orthorhombic In$_{2}$PtBa (Cmcm, no. 63) was studied in r2SCAN, where its Pt d-orbital contribution to N(E$_{F}$) equals 0.188 per eV per Pt atom. Within HSE06, rhombohedral SiAsTe$_{3}$ (R-3, no. 148) is found to have a calculated bandgap of 1.0 eV. Within r2SCAN+rVV10, Rb3Ag3Bi2 (R-3m) is found to have a calculated density of 6.13 g/cm3, an E$_{hull}$ (compound itself excluded from the hull) of 9 meV per atom and a cohesive energy of the solid of 2.44 eV/atom. Within r2SCAN+rVV10, the monoclinic Bi$_{3}$Pt$_{2}$Sb(010) surface (P2$_{1}$, no. 4) is found to have a surface formation energy of 0.9 J/m².